Simulation summary

single K atom on unsupported monolayer hexagonal BN with a one-ring, six-atom pore, at the site where it adsorbs; r2SCAN+rVV10 (remark: this method missed its lab check); distance from the sheet's mid-plane 0.22 Å
(111) face of rhodium with one ruthenium atom incorporated substitutionally in its first atomic layer; rev-vdW-DF2; height of Ru above the clean surface's top atoms -0.06 Å; displacement of Ru from the lattice site 0.06 Å; distance from Ru to the nearest Rh 2.60 Å; Bader charge of Ru 0.18 e; largest displacement of a host atom 0.03 Å
HfO₂ (polar orthorhombic, Pca2_1) with Y on 6.25% of cation sites and O-site vacancies of which 1.56% of O sites are compensating and 3.12% uncompensated, unstressed, one Hf₃₀Y₂O₆₁ special quasi-random structure, single-domain, long axis labelled 1, positive 3 along the polarization relative to the fluorite parent phase; DFT-LDA (remark: not checked against measurements; an electronic state is unsure); piezoelectric constant d33 -3.6 pm/V; piezoelectric constant d31 -0.6 pm/V; piezoelectric constant d32 -1.7 pm/V; piezoelectric constant d15 -1.1 pm/V; piezoelectric constant d24 7.2 pm/V; piezoelectric constant d33,f of a clamped film (along c) -4.40 pm/V
elementary step Co(CH₂CHCH₂)(CO)* + * → Co(CH₂CHCH₂)* + CO* on Si-terminated CoSi₂(111); harmonic transition-state theory on rev-vdW-DF2 (remark: this method missed its lab check on barriers); log10 of the forward rate constant in s⁻¹ (200 °C) 8.5; log10 of the forward rate constant in s⁻¹ (300 °C) 9.3; log10 of the forward rate constant in s⁻¹ (400 °C) 9.8; log10 of the backward rate constant in s⁻¹ (300 °C, per site at unit coverages) 5.3
Fe in Im-3m, cleavage through a sheet of Pd on Fe sites in the (110) plane, 4.55 Pd per nm² or 1 per 4 primitive cells of the plane, neutral cell, cut between atomic planes 1.97 Å apart; GGA-PBEsol; largest atomic magnetic moment (at a rigid opening of 2.2 Å) 2.75 μB; largest atomic magnetic moment (rigidly separated, far apart) 2.72 μB
amorphous indium-zinc oxide (5:1 In:Zn), O atom (bonded to 2 In and 2 Zn at 1.95 to 2.26 Å), quenched sample no. 1, free of defects; LAK on r2SCAN geometries (remark: such values missed their lab check; a learned potential made the glass); quadrupole coupling C_Q of ¹⁷O 3.12 MHz
AlNi₂Lu₂ in Immm, r2SCAN-relaxed structure, a < b < c; HSE; mean Fermi velocity 6.63 ×10⁵ m/s
first intermediate in the aqueous cleavage of the Si-O bond of Si(OPO(OH)2)(OSiH3)2-OSiH3 (a cluster model of SiO2) by water (helped by H3PO4), 3 further explicit waters, etchant at 1 mol/L, associative path; at this point: adduct; B3LYP-D4/C-PCM; Si-O distance (bond to the leaving group) 1.625 Å
m-HfO₂ (130) twin boundary; r²SCAN (remark: a lower structure may exist); radius of the largest interstitial hole, to the nearest nucleus 2.38 Å
reaction 3 Ir(Me-amd)(CO)2(g) + 5 SiH3N(CH3)2(g) → Ir3Si5(s) + 3 CH3CHNCH3(g) + 5 CH3NCH2(g) + 3 HCN(g) + 6 CO(g) + 23/2 H2(g), Me-amd: N,N'-dimethylacetamidinate; RPBE//rev-vdW-DF2 (remark: this method missed its lab check, putting depositions too far uphill); electronic reaction energy 9.38 eV; reaction free energy with each gas at 1 bar (200 °C) -5.53 eV; reaction free energy with each gas at 1 bar (300 °C) -8.15 eV; reaction free energy with each gas at 1 bar (400 °C) -10.80 eV
Sn replacing Al at the Σ5 (310) symmetric tilt boundary about [001] in the θ phase CuAl₂, A = 0.91 nm² per solute; r²SCAN (remark: not checked against measurements); Rice-Wang change in the work of separation per solute atom (negative if embrittling) (solute at its most stable site on either fracture surface) -0.90 eV; change in the work of separation per area (solute at its most stable site on either fracture surface) -0.16 J/m²; free-surface segregation energy from a substitutional site in bulk CuAl2 (negative if bound) (solute at its most stable site on either fracture surface) -1.16 eV
rock-salt polymorph of MgO, stress-free, space group Fm-3m; r2SCAN+rVV10 (remark: not checked against measurements); mean bond length of Mg 2.093 Å; shortest bond of Mg 2.093 Å; effective coordination number of Mg 6; largest displacement of Mg from its ideal site 0.00 Å; largest displacement of O from its ideal site 0.00 Å
polar o-Hf₀.₅Zr₀.₅O₂ co-doped on the cation sublattice with In (12.5%) and Ta (12.5%), fully relaxed Hf₁₂Zr₁₂In₄Ta₄O₆₄ supercell, one special quasi-random structure; GGA-PBEsol (remark: not checked against measurements); lattice constant a 5.247 Å; lattice constant b 5.023 Å; lattice constant c 5.059 Å
Ti-site-substituted SrTiO₃ in the perovskite structure (1 Zr per 4 f.u.), (111) film at -2% biaxial strain, space group P1, pseudocubic axes a ≤ b ≤ c, single domain at 0 K and fixed strain; GGA-PBEsol (remark: the same calculation in r2SCAN+rVV10 missed its lab check; a very soft mode makes the permittivity uncertain normal to the film; for one orientation of the dopants; the cell is polar, so this may be a frozen ferroelectric's response; omits the quantum motion that keeps real SrTiO3 non-polar); mean static permittivity 238; static permittivity normal to the film 287; static permittivity along a 219; static permittivity along b 441; static permittivity along c 54.8
corundum (Al₂O₃), Si on the Al site paired with an Al vacancy defect (Si_Al–Vac_Al), charge +1, spin 3/2, about C3 symmetry, nucleus: Al with 6 O at 1.85 to 1.96 Å, 4.0 Å from the atom with the most spin, mean of 3 alike; r2SCAN on HSE06 geometries (remark: the ground state is unsure; the isotropic part lacks core polarization); isotropic ²⁷Al hyperfine coupling a 1.37 MHz; axial ²⁷Al hyperfine coupling b (A∥ = a + 2b) 0.70 MHz
Ir₃Mo in P6₃/mmc; r2SCAN+SOC (remark: not checked against measurements); squared Drude plasma energy (along a) 25.6 eV²; squared Drude plasma energy (along c) 28.3 eV²
Cu in Fm3̄m, (243)-oriented surface, vicinal to (111), no surface reconstruction; LDA on rescaled PBEsol geometries (remark: not checked against measurements); work function 4.86 eV [observed: Cu (Fm-3m): work function = 4.5 eV (approximate value)]
amorphous form of Ga₂O₃, 72 Ga atoms, quenched sample no. 2, free of defects; HSE06 on r2SCAN geometries (remark: such values missed their lab check; a learned potential made the glass); mean size of the quadrupole coupling C_Q of ⁷¹Ga (over all) 16.7 MHz; mean size of the quadrupole coupling C_Q of ⁷¹Ga (over the 32 bonded to 4 O) 18.7 MHz; mean size of the quadrupole coupling C_Q of ⁷¹Ga (over the 35 bonded to 5 O) 15.1 MHz; mean size of the quadrupole coupling C_Q of ⁷¹Ga (over the 5 bonded to 6 O) 14.3 MHz
isolated slab with 8 metal-atom layers built from bulk ferroelectric Pca21 ZrO₂ in the (011) orientation, polar axis c, with 1 × (O²⁻ added on the positive face and O²⁻ taken off on the negative face) per 38 Å² cell; one-shot HSE06 on r2SCAN+rVV10 orbitals and geometries (remark: not checked against measurements); energy of the crystal that it was cut from relative to the bulk monoclinic (P21/c) phase 62.4 meV per cation
polar orthorhombic ZrO₂ with Ti substituting for 6.25% of the cations, (111) layer biaxially strained by 0%, one Zr₃₀Ti₂O₆₄ quasirandom cell, no configurational averaging; r2SCAN+rVV10; effective coordination number of Ti 5.7; mean bond length of Ti 2.006 Å; effective coordination number of Zr 6.7; mean bond length of Zr 2.143 Å; effective coordination number of O 3.4; mean bond length of O 2.131 Å
a-InGaZnO₄ cooled at a rate of 3 × 10¹² K/s, O atom (bonded to 2 In and 1 Ga at 1.84 to 2.18 Å), quenched sample no. 7, free of defects; r2SCAN with semicore states (remark: such values missed their lab check; a learned potential made the glass); quadrupole coupling C_Q of ¹⁷O 4.16 MHz
elementary step SiH* → H* + Si* on F/Mo(110) (F precoverage 10.7 nm⁻²), in-plane cell area 1.12 nm²; harmonic transition-state theory on optB88-vdW//rev-vdW-DF2 (remark: the same calculation in rev-vdW-DF2 missed its lab check on clean surfaces' barriers; the layer rearranges into a higher form than its reference, and a lower one may exist; the layer has a lower arrangement that the search missed; the saddle is mainly another motion than the bond's breaking); log10 of the forward rate constant in s⁻¹ (200 °C) 10.3; log10 of the forward rate constant in s⁻¹ (300 °C) 10.8; log10 of the forward rate constant in s⁻¹ (400 °C) 11.1; log10 of the backward rate constant in s⁻¹ (300 °C, per site at unit coverages) 9.9
the Σ3 (112)[1-10] symmetric tilt grain boundary in rock-salt HfN; GGA-PBEsol (remark: not checked against measurements); work of separation 3.46 J/m²
OsHfSi in P6̄2m; TASK (remark: not checked against measurements; the lattice has imaginary phonons at 295 K in one or more functionals); product ρλ of resistivity and mean free path (constant mean free path, along a) 35.8 ×10⁻¹⁶ Ω m²; product ρλ of resistivity and mean free path (constant mean free path, along c) 6.98 ×10⁻¹⁶ Ω m²; product ρλ of resistivity and mean free path (constant mean free path, averaged over directions) 15.1 ×10⁻¹⁶ Ω m²
Ge dangling bond (backed by two Ge and one O) with P in place of the Ge near the interface of SiO2 on Ge(001), distance from interface 1 into the Ge: 0.6 Å; HSE (remark: one site in one model); net spin moment (charge state +2) 0.00 μB; length of the P atom's shortest bond, to O (charge state +2) 1.61 Å; intrinsic atomic orbital (IAO) charge of the P atom (charge state +2) 1.11 e
gaseous cyclo[C(C(CH2)(CH3))CHCHC(CH3)CHCH], 10 Pa diluted in 100 Pa N₂; unimolecular rate theory on r2SCAN-D4//PBE0-D3(BJ) (remark: the same calculation in ωB97M-V missed its lab check on main-group rates; faster routes may be missing); log10 of an upper bound on the total one-step unimolecular decomposition rate in s⁻¹ (100 °C) -31.6; log10 of an upper bound on the total one-step unimolecular decomposition rate in s⁻¹ (200 °C) -21.4; log10 of an upper bound on the total one-step unimolecular decomposition rate in s⁻¹ (300 °C) -14.7; log10 of an upper bound on the total one-step unimolecular decomposition rate in s⁻¹ (400 °C) -10.0; temperature at which an upper bound on the total one-step unimolecular decomposition rate reaches 0.01 s⁻¹ 680 °C
ordinary bond between two Si atoms near the boundary between SiO₂ and Si₀.₅Ge₀.₅(001) epitaxially strained to Si, 1.6 Å into the Si0.5Ge0.5 from interface 1, total charge 0, reaction: Si-Si + H2 → Si-H + H-Si; HISS (remark: one path at one site in one model; the reactants have a lower arrangement; not checked against measurements); energy of the initial state relative to the neutral site alone and H2 in the gas 0.81 eV
L12 ScAl₃, Hf on the Sc site (Hf_Sc); GGA-PBEsol (remark: not checked against measurements); isotropic principal value of the elastic dipole (positive if it expands the crystal) -0.9 eV
gas-phase reaction S(OEt)2 → S(OEt) + OEt; r2SCAN-D4//PBE0-D3(BJ) (remark: not checked against measurements); bond dissociation enthalpy at 298 K 243.1 kJ/mol
a 6-atom Pt cluster on Ti(0001), lowest flat-lying form; GGA-PBEsol (remark: the program warned about an electronic state; the slab's magnetism may be an artefact); shortest Pt-Pt distance within the cluster 2.72 Å; shortest distance to a surface Ti atom 2.42 Å; net Hirshfeld spin moment on the cluster 0.0 μB; adhesion energy against the free cluster frozen in this shape (positive if bound) 32.29 eV
amorphous In-Ga-Zn-O (In:Ga:Zn = 1:3:6), O atom (neighbours Zn at 1.95 Å (which has 4 O), Zn at 1.97 Å (4 O), In at 2.03 Å (6 O)), quenched structure 4, no defects, broadening of 1 eV, energy axis shifted so the ZnO peak matches experiment; r2SCAN with half a core hole (remark: such values missed their lab check; a learned potential made the glass); onset of the O K-edge absorption (where the cross-section reaches 0.25 Mb) 530.88 eV; centroid of the O K-edge absorption (over 528 to 548 eV) 539.03 eV; peak energy of the O K-edge absorption (1st of 4 peaks) 534.3 eV; peak energy of the O K-edge absorption (2nd of 4 peaks) 538.3 eV; peak energy of the O K-edge absorption (3rd of 4 peaks) 541.3 eV; peak energy of the O K-edge absorption (4th of 4 peaks) 547.0 eV
TiCu3 in Pmmn, r2SCAN structure, axes a < c < b; HSE; product ρλ of resistivity and mean free path (constant mean free path, along a) 15.7 ×10⁻¹⁶ Ω m²; product ρλ of resistivity and mean free path (constant mean free path, along b) 7.53 ×10⁻¹⁶ Ω m²; product ρλ of resistivity and mean free path (constant mean free path, along c) 15.7 ×10⁻¹⁶ Ω m²; product ρλ of resistivity and mean free path (constant mean free path, from the conductivity's mean over directions) 11.5 ×10⁻¹⁶ Ω m²